DFT results

hybrid DFT (HSE06) predicts that HgTaWS4 [Amm2] has an enthalpy of formation of -0.89 eV atom⁻¹.
DFT (PBEsol) gives TcOsAl$_2$ [P4/nmm] an enthalpy of formation of -0.41 eV atom⁻¹.
r2SCAN+rVV10 gives CaZrNi$_2$Bi$_2$ [I$\bar{4}$2d] an enthalpy of formation of -0.58 eV atom⁻¹.
DFT (r2SCAN) predicts that Cs$_3$NaGe$_4$ [Cmcm] has an enthalpy of formation of -0.30 eV atom⁻¹.
DFT (PBE) gives Zr3Sn [Fm-3m] an enthalpy of formation of -0.21 eV atom⁻¹.
r2SCAN+D4 gives Y$_2$GeBr$_2$ [R$\bar{3}$m] an enthalpy of formation of -1.70 eV atom⁻¹.
r2SCAN+rVV10 predicts that Na4Be3P3Br [P-6m2] has an enthalpy of formation of -0.47 eV atom⁻¹.
DFT (r2SCAN) predicts that RhCdZn [P4/mmm] has an enthalpy of formation of -0.25 eV atom⁻¹.
DFT (r2SCAN) gives YAl3C [Cmcm] an enthalpy of formation of -0.19 eV atom⁻¹.
DFT (r2SCAN) gives KNaRhH$_5$ [Amm2] an enthalpy of formation of -0.33 eV atom⁻¹.
DFT (r2SCAN) predicts that AgIn$_2$S$_3$Br [Imm2] has an enthalpy of formation of -0.71 eV atom⁻¹.
DFT (r2SCAN) predicts that Ba$_2$Tl$_3$Ga [P3m1] has an enthalpy of formation of -0.49 eV atom⁻¹.